First-principles data

Task: estimate the r2SCAN+rVV10 result for Ti(OiPr)4 adsorbed on a free monolayer of WS2 (0.72 intact molecules per nm²).
Answer: shortest nonbonded distance from Ti of the adsorbed species to S of the substrate surface 3.37 angstrom and largest change in Ti-O bond length on adsorption -0.026 angstrom